DFT results

bare (110) face of tungsten, reaction [C6H5N]H* + Mo(NtBu)2(NMe2)2 → [C6H5N]Mo(NtBu)2(NMe2)* + HNMe2 (Mo(NtBu)2(NMe2)2 = bis(tert-butylimido)bis(dimethylamido)molybdenum) at a full inhibitor layer of aniline (bound by aniline → C6H6N* + ½ H2; 2.7 per nm²), lateral cell area: 1.48 nm²
functional: optB88-vdW//r2SCAN+rVV10
remark: not checked against measurements
reaction energy (from the separated reactants to the adsorbed products): -1.38 eV
reaction energy (from the separated reactants to the separated products): -0.69 eV

amorphous HfO2 with 6.7 OH per nm², reaction O-H* + HfCl4 → O-HfCl3* + HCl at a full inhibitor layer of butyl(dimethylamino)dimethylsilane (bound by SiMe2(nBu)(NMe2) + H* → SiC6H15* + C2H7N; 2.5 per nm²), less one molecule per cell,, 1.19 nm² cell
functional: r2SCAN+rVV10
remark: not checked against measurements; one patch of a glass that a learned potential made
transition-state energy (relative to the separated reactants): -0.54 eV
activation barrier (from the adsorbed state): 1.11 eV
shift of the transition-state energy by the inhibitor (inhibited less uninhibited surface, each at its best site): 1.10 eV
reaction energy (from the separated reactants to the adsorbed products): -0.66 eV
reaction energy (from the separated reactants to the separated products): -0.47 eV

amorphous MoO3 with 4.1 OH per nm² (a model of molybdenum's native oxide), carrying the product of Mo(MeCp)(CO)2(NO) → Mo(MeCp)(CO)(NO)* + CO, reaction Mo(MeCp)(CO)(NO)* + H2 → MoH(MeCp)(CO)(NO)* + H* (with that H on an atom that held the fragment, with further changes of bonds), lateral cell area: 1.46 nm²
functional: optB88-vdW//r2SCAN+rVV10
remark: not checked against measurements; a spin crossing wasn't calculated; one patch of a glass that a learned potential made; the precursor's own reaction is doubtful
activation barrier (from the adsorbed state): 1.07 eV
transition-state energy (relative to the separated reactants): 0.96 eV

amorphous Al2O3 with 7.2 OH per nm² after the reaction O-H* + CoCp2 → O-Co(C5H5)* + CpH, reaction Co(C5H5)* + H2 → CoH* + CpH, lateral cell area: 1.11 nm²
functional: r2SCAN+rVV10
remark: not checked against measurements; its electronic state is in doubt; one patch of a glass that a learned potential made; the precursor's own reaction is doubtful; the reference surface isn't in its lowest form; the reference surface relaxed to a lower form; the slab has a lower form; the surface rearranged as it relaxed
reaction energy (from the separated reactants to the adsorbed products): 0.48 eV
reaction energy (from the separated reactants to the separated products): 1.04 eV
desorption energy of the gaseous product: 0.56 eV

wurtzite CoO(0001) with 5.7 bridging OH per nm² (a model of cobalt's native oxide), carrying the product of O-H* + RuCpEt(CO)2 → O-RuEt(CO)2* + CpH, H2 adsorbed, lateral cell area: 1.40 nm²
functional: transition-state theory on optB88-vdW//r2SCAN+rVV10
remark: not checked against measurements; this method nearly closes the oxide's gap
log10 of the rate constant of molecular desorption in s⁻¹ (350 °C): 13.1
log10 of the rate constant of molecular desorption in s⁻¹ (450 °C): 13.0

bare (0001) face of cobalt, reaction Ru(EtCp)2 → C14H17Ru* + H* (by C-H scission; Ru(EtCp)2 = bis(ethylcyclopentadienyl)ruthenium) at a full inhibitor layer of butylphosphonic acid (bound by BuPO3H2 → PC4H10O3* + ½ H2; 5.4 per nm²), 10 Pa gas pressure, 1.47 nm² cell
functional: transition-state theory on rev-vdW-DF2//r2SCAN+rVV10
remark: not checked against measurements; a structure isn't fully relaxed; a surface atom is drawn up, over an unknown barrier; from a constrained structure, not a true saddle; the inhibitors move aside, over an unknown barrier; with estimated vibrations
log10 of the rate constant of the reaction from the adsorbed state in s⁻¹ (250 °C): -42.3

bare (111) face of platinum, reaction Ru(cymene)(chd) → Ru(chd)* + cymene* (Ru(cymene)(chd) = (1,3-cyclohexadiene)(p-cymene)ruthenium), lateral cell area: 1.07 nm²
functional: optB88-vdW//r2SCAN+rVV10
remark: not checked against measurements; its electronic state is in doubt
reaction energy (from the separated reactants to the adsorbed products): -2.96 eV

bare (111) face of copper, reaction [C5H7O2]* + Ru(PhEt)(Et-chd) → [C5H7O2]Ru(PhEt)* + Et-chd (Ru(PhEt)(Et-chd) = (1-ethyl-1,4-cyclohexadiene)(ethylbenzene)ruthenium) at a full inhibitor layer of acetylacetone (enol) (bound by Hacac → C5H7O2* + ½ H2; 2.7 per nm²), 10 Pa gas pressure, 1.48 nm² cell
functional: transition-state theory on r2SCAN+rVV10
remark: not checked against measurements; from a constrained structure, not a true saddle; the true top may be higher; with estimated vibrations
log10 of the net rate per site in s⁻¹, ignoring competing reactions (150 °C): -13.4
log10 of the net rate per site in s⁻¹, ignoring competing reactions (250 °C): -10.7
log10 of the net rate per site in s⁻¹, ignoring competing reactions (350 °C): -8.9

bare NiAl(110) surface, reaction Hf(MeCp)2Me(OMe) → Hf(MeCp)2Me* + OMe* (Hf(MeCp)2Me(OMe) = methoxo(methyl)bis(methylcyclopentadienyl)hafnium), 10 Pa gas pressure, 0.92 nm² cell
functional: transition-state theory on rev-vdW-DF2//r2SCAN+rVV10
remark: this method missed its lab check on sticking probabilities; a lower path may exist; crowded by its periodic images; with estimated vibrations
log10 of the rate constant of the reaction from the adsorbed state in s⁻¹ (250 °C): 1.1

amorphous SiO2 surface bearing 4.1 OH groups per nm², HfCl4 adsorbed on a full inhibitor layer of phenylphosphonic acid (bound by PhPO3H2 + OH* → PC6H6O3* + H2O; 3.4 per nm²), less one molecule per cell,, 10 Pa gas pressure, 1.45 nm² cell
functional: transition-state theory on ωB97M-V//r2SCAN+rVV10
remark: not checked against measurements; one patch of a glass that a learned potential made; the slab has a lower form; with estimated vibrations
log10 of the equilibrium fractional coverage by the intact molecule, ignoring reactions (250 °C): 0.0

bare TiN(100) surface, reaction C2F3O2* → CF3* + CO2 at a full inhibitor layer of CF3COOH (bound by CF3COOH → C2O2F3* + ½ H2; 5.6 per nm²), lateral cell area: 1.78 nm²
functional: transition-state theory on rev-vdW-DF2//r2SCAN+rVV10
remark: r2SCAN+rVV10 missed its lab check on layers' densities and losses; a higher saddle may lie on the way; faster ways of decomposing weren't searched; the loss may only thin the layer; with estimated vibrations
log10 of the net rate per site in s⁻¹, ignoring competing reactions (150 °C): -21.6
log10 of the net rate per site in s⁻¹, ignoring competing reactions (250 °C): -15.0
log10 of the net rate per site in s⁻¹, ignoring competing reactions (350 °C): -10.4
log10 of the net rate per site in s⁻¹, ignoring competing reactions (450 °C): -7.2

clean tetragonal W2N(001) with a β-Mo2N-type structure, reaction Ru(EtCp)2 → C14H17Ru* + H* (by C-H scission, with the H going to the surface's N; Ru(EtCp)2 = bis(ethylcyclopentadienyl)ruthenium), lateral cell area: 1.46 nm²
functional: RPBE//r2SCAN+rVV10
remark: r2SCAN+rVV10 missed its lab check on barriers; crowded by its periodic images; its electronic state is in doubt; the slab has a lower form
transition-state energy (relative to the separated reactants): 1.71 eV